We ran PBE on B2 In1 P3 (space group No. 146) and found that its calculated min. direct gap is 0.706 eV.
When Hg1 Pb4 S4 Se1 (space group No. 8) is calculated with PET-OMat-S (machine-learned potential), the Voigt–Reuss–Hill shear modulus is 15.80 GPa, the Hill-averaged Young's modulus is 38.52 GPa, the ν_H is 0.219, the longitudinal sound velocity v_l (polycrystalline) is 2.475 km s⁻¹, the v_t (polycrystal) is 1.485 km s⁻¹ and the Debye temperature from elastic constants is 159.8 K.
We ran HSE06 on ordered AlP0.5Sb0.5 (space group No. 160) and found that its calculated min. direct gap is 1.132 eV.
We ran rSCAN on ordered Mg0.5Zn0.5O (space group No. 156) and found that its mean atomic volume is 11.8 A^3/atom.
When Ba3 O9 Sn2 Zr1 (space group No. 123) is calculated with HSE06, the calculated min. direct gap is 3.567 eV.
When CaMg (space group Pm-3m) is calculated with MACE-MPA-0 (machine-learned potential), the energy relative to the ordered R-3m structure is -137.8 meV atom⁻¹.
We ran PW91 on Al1 In1 O3 (space group No. 167) and found that its direction-averaged hole mass m_h (harmonic mean) is 6.132 m0.
We ran MS2 on Ge1 O8 Zr3 (space group No. 12) (remark: doubtful: it includes the strain energy of another functional's geometry) and found that its formation energy from the elements is -3.09 eV atom⁻¹.
When Br1 F6 Rb2 Te1 (space group No. 225) (at the lattice parameters of Cs2TeBrF6) is calculated with r²SCAN, the DOS within ~0.2 eV of E_F is 0.402 states/eV per atom.
When ordered In0.5Ga0.5Se (space group No. 160) is calculated with PBE+D3(BJ) (remark: without LO-TO splitting), the highest-frequency Γ mode without LO–TO splitting is 268 cm⁻¹.
When Cd4Zn2S5Te (space group P3m1) is calculated with PET-OMAD-S (machine-learned potential), the lowest Γ-point phonon frequency excluding acoustic modes (imaginary reported as negative) is 23.17 cm⁻¹.
When Al1 As1 Ga2 In1 P3 (space group No. 6) is calculated with GFN1-xTB (tight binding), the mean atomic volume is 23.0 A^3/atom.
When Cd1 Cu4 S5 (space group No. 160) is calculated with PET-MAD-S 1.6 (machine-learned potential), the formation energy from the elements is -0.34 eV atom⁻¹.
We ran SevenNet-l3i5 (machine-learned potential) on Fe1 Pd2 Pt1 (space group No. 47) (uniaxially strained by -0.8% along [010]) and found that its mean atomic volume is 14.6 A^3/atom.
We ran PET-MAD-S 1.6 (machine-learned potential) on ordered Ga0.5Al0.5P (space group No. 156) ([0001] axis strained by +1.6%, remaining dimensions unchanged) (remark: without LO-TO splitting) and found that its highest-frequency Γ mode without LO–TO splitting is 427 cm⁻¹.
When Mn1 O1 (space group No. 119) is calculated with SCAN, the magnetic moment per atom is 0.00 μB/atom.